* ordered Hf₀.₅Zr₀.₅O₂ (space group P2₁/m), (010) surface plane, 7.1 Å slab: DFT (PBEsol) specific surface energy 1.15 J m⁻²
* Mo₂Ta₃ (space group Fmmm), (010) surface plane, 6.9 Å slab: BLYP (remark: doubtful: it includes the strain energy of another functional's geometry) specific surface energy 2.07 J m⁻²
* monoclinic cobalt diantimonide, (001) surface plane, 11.5 Å slab: DFT (r2SCAN) (remark: doubtful: it includes the strain energy of another functional's geometry) specific surface energy 0.93 J m⁻²
* ZrSi₂ (zirconium disilicide) (space group Cmcm), (001) surface plane, 3.7 Å slab: PET-OMAD-S (machine-learned potential) specific surface energy 1.74 J m⁻²
* LiSbS₂ (space group C2/c), (001) surface plane, 8.2 Å slab: PBE+D3(BJ) (remark: doubtful: it includes the strain energy of another functional's geometry) specific surface energy 0.62 J m⁻²
* Al₃Ag (space group R3̄m), (010) surface plane, 4.3 Å slab: PET-OMat-S (machine-learned potential) specific surface energy 0.89 J m⁻²
* 6H-zinc(II) sulfide, (101̄0) surface plane, 4.4 Å slab: CHGNet 0.3.0 (machine-learned potential) specific surface energy 0.59 J m⁻²
* polar orthorhombic zirconium oxide, (100) surface plane, 7.9 Å slab: RPBE (remark: doubtful: it includes the strain energy of another functional's geometry) specific surface energy 0.77 J m⁻² [lab value: ZrO2 (monoclinic, P21/c): mean surface energy = 3.4 J/m² (surface enthalpy, anhydrous surface, averaged over facets, calorimetry on nanoparticles)]
* SrCdGeTe4 (space group P-42m), (100) surface, 21.0 Å film: DFT (PBE) specific surface energy 0.13 J m⁻²
* SnCuNi₂ (space group Ama2), (100) surface plane, 4.2 Å slab: DFT (PBEsol) specific surface energy 1.37 J m⁻²
* MnSb (manganese monoantimonide) (space group P6₃/mmc), (112̄0) surface plane, 8.0 Å slab: DFT (PBEsol) specific surface energy 1.16 J m⁻²
* BaAg2SnSe4 (space group I222), (010) surface, 7.4 Å film: AM05 (remark: doubtful: it includes the strain energy of another functional's geometry) specific surface energy 0.21 J m⁻²
* ordered InP₀.₆As₀.₄ (space group I4̄m2), (100) surface plane, 8.4 Å slab: DFT (PBEsol) specific surface energy 0.61 J m⁻²
* AuCoZr₄ (space group I422), (100) surface plane, 13.3 Å slab: DFT (PBE) specific surface energy 1.65 J m⁻²
* ordered Zr₀.₅Ti₀.₅Si (space group Pmn2₁), (010) surface plane, 20.3 Å slab: DFT (PBE) specific surface energy 2.42 J m⁻²
* AlBN₂ (space group Cm), (010) surface plane, 6.8 Å slab: DFT (PBEsol) specific surface energy 1.56 J m⁻²
* PtIr (space group C2/m), (100) surface plane, 18.0 Å slab: MACE-MPA-0 (machine-learned potential) specific surface energy 1.99 J m⁻²
* B2 W₀.₅Mo₀.₅, (110) surface plane, 13.5 Å slab: EAM (force field) specific surface energy 2.39 J m⁻²
* LiFeO2 (space group R-3m), (11-20) surface, 5.6 Å film: DFT (PBEsol) specific surface energy 1.41 J m⁻²
* bcc indium metal, (001) surface plane, 11.2 Å slab: DFT (LDA) (remark: doubtful: it includes the strain energy of another functional's geometry) specific surface energy 0.60 J m⁻² [lab value: In (phase not stated): mean surface energy = 0.674 J/m² (high temperature, printed temperature unit doubtful)]
* ScGaN2 (space group P3m1), (11-20) surface, 8.5 Å film: vdW-DF-C09 (remark: doubtful: it includes the strain energy of another functional's geometry) specific surface energy 1.67 J m⁻²
* hcp nickel, (101̄0) surface plane, 4.3 Å slab: EAM (force field) specific surface energy 1.72 J m⁻² [lab value: Ni (Fm-3m): mean surface energy = 2.28 J/m² (solid-vapor surface)]
* Cd4S3Te (space group R-3m), (11-20) surface, 9.7 Å film: DFT (PBEsol) specific surface energy 0.60 J m⁻²
* cubic Ag2O (space group Pn-3m), (111) surface, 10.9 Å film: DFT (PBEsol) specific surface energy 0.60 J m⁻²
* Ni2GeSi (space group Pmn21), (010) surface, 16.0 Å film: DFT (PBE) specific surface energy 1.65 J m⁻²
* Li4NF (space group I41/a), (001) surface, 9.8 Å film: LAK (remark: doubtful: it includes the strain energy of another functional's geometry) specific surface energy 0.83 J m⁻²
* SnPb₄SeTe₄ (space group R3m), (112̄0) surface plane, 9.1 Å slab: SCAN (remark: doubtful: it includes the strain energy of another functional's geometry) specific surface energy 0.24 J m⁻²
* GeSiCSn (space group R3m), (112̄0) surface plane, 7.5 Å slab: DFT (PBEsol) (remark: doubtful: it includes the strain energy of another functional's geometry) specific surface energy 1.18 J m⁻²
* Zr₂HfN₃ (space group P3̄m1), (101̄0) surface plane, 11.1 Å slab: PET-OMat-S (machine-learned potential) specific surface energy 2.27 J m⁻²
* Mo₅W₂ (space group R3̄m), (0001) surface plane, 12.7 Å slab: EAM (force field) specific surface energy 2.73 J m⁻²
* PbSnS₂ (space group P4/mmm), (110) surface plane, 11.7 Å slab: DFT (PBE) (remark: doubtful: it includes the strain energy of another functional's geometry) specific surface energy 0.08 J m⁻²
* ordered Sn₀.₅Si₀.₅O₂ (space group Cmmm), (010) surface plane, 6.4 Å slab: MACE-MPA-0 (machine-learned potential) specific surface energy 0.94 J m⁻²